First-principles data

CsUBS$_4$ (space group #11) by r2SCAN -> 5p orbital population per Cs atom (occupied states) 6.0, centre of gravity of the occupied Cs 5p states with respect to the top of the valence band -8.46 eV, 6d orbital population per U atom (occupied states) 2.2, 5f orbital population per U atom (occupied states) 2.9, centre of gravity of the occupied U 5f states with respect to the top of the valence band -0.66 eV, 2p orbital population per B atom (occupied states) 2.3
Sr$_2$CuZrS$_5$ (space group #36) by r2SCAN -> Zr NQCC (absolute value) 20.6 MHz, position of the highest-frequency peak in the zirconium NQR spectrum 5.95 MHz
ScTiNb (space group #129) by r2SCAN (remark: With all its spins parallel, the crystal lies 28 meV per spin above this order in r2SCAN, which is far less than in the model. So its spins don't follow the model, and none of these values can be relied on) -> average spin moment m$_s$ per Ti site including the moments it induces 1.53 Bohr magnetons
Sc$_4$GaAsSe$_2$ (space group #10) by r2SCAN -> second-order elastic constant C$_{46}$ 19.4 GPa
Sc$_2$IrPd$_3$Ge$_4$ (space group #115) by r2SCAN -> ρλ along the worst axis 16.0 ×10⁻¹⁶ Ω m²
NaBe$_2$(BO$_3$)F$_2$ (space group #5) by r2SCAN -> average Bader volume of Na 9.2 Å^3, average Bader volume of Be 1.3 Å^3, average Bader volume of B 1.6 Å^3, average Bader volume of O 15.1 Å^3, average Bader volume of F 17.2 Å^3
Ac$_3$ScP$_2$N$_6$ (space group #164) by r2SCAN -> 3d orbital population per Sc atom (occupied states) 1.4, centre of gravity of the occupied Sc 3d states with respect to the top of the valence band -3.71 eV, 6d orbital population per Ac atom (occupied states) 1.3, centre of gravity of the occupied Ac 6d states with respect to the top of the valence band -3.23 eV, 5f orbital population per Ac atom (occupied states) 0.4, centre of gravity of the occupied Ac 5f states with respect to the top of the valence band -2.94 eV
TlFeF$_6$ (space group #163) by r²SCAN+U -> 2p orbital population per F atom (occupied states) 5.6, centre of gravity of the occupied F 2p states with respect to the top of the valence band -2.11 eV
LaPd$_2$Sn$_3$ (space group #57) by r2SCAN -> average Bader volume of La 23.3 Å^3, average Bader volume of Pd 21.7 Å^3, average Bader volume of Sn 23.6 Å^3
MnS2 (space group P21/m) by r²SCAN+rVV10 -> average Bader volume of Mn 8.8 Å^3, average Bader volume of S 23.3 Å^3
Na$_2$CeSnSe$_4$ (space group #10) by r²SCAN+rVV10 -> magnetic moment per atom 0.10 μB per atom
LaRhZn$_2$ (space group #59) by r2SCAN -> real dielectric function ε$_1$(633 nm) -2.8, imaginary part of the relative permittivity at 633 nm 20
MnRh$_3$Ga$_4$ (space group #123) by r2SCAN -> plasma energy 4.08 eV, Fermi-surface rms average of v$_F$ 5.73 ×10⁵ m/s, product of electrical resistivity ρ and carrier mean free path λ 19.3 ×10⁻¹⁶ Ω m², plasma frequency along the direction where it is lowest 3.95 eV, largest principal value of ω$_p$ 4.32 eV, ρλ along the most favorable axis 17.5 ×10⁻¹⁶ Ω m²
CaPd5As2 (space group Immm) by r2SCAN -> EFG V$_{zz}$ (Ca) 0.94 ×10²¹ V/m², asymmetry parameter η of the Ca EFG tensor 0.69, Ca NQCC (absolute value) 0.931 MHz, position of the highest-frequency peak in the calcium NQR spectrum 0.189 MHz, EFG V$_{zz}$ (As) 8.83 ×10²¹ V/m², asymmetry parameter η of the As EFG tensor 0.61
RbAgCoBr5 (space group C2/c) by r²SCAN+U+rVV10 -> atomic volume 31.3 Å3/atom
LaYNi$_2$ (space group #38) by r2SCAN -> E$_f$ -0.30 eV/atom